crystal & symmetry & case & theory & result \\
\hline
rock-salt TaC & Fm-3m & neutral C interstitial, 32-atom cell & PBEsol & maximum host-atom displacement Δr_max 0.341 Å \\
orthorhombic ZrAs2 & Pnma & neutral v_Zr, supercell size: 24 atoms & PBE & mean density of states in a window of roughly ±0.4 eV centred on EF 0.334 states/eV per atom \\
Al3AsP2O12 & C2 & - & HSEsol & calculated energy gap 6.4 eV \\
Zn2CdS3 & Cmc21 & - & PBE & mean atomic volume 22 Å³ per atom \\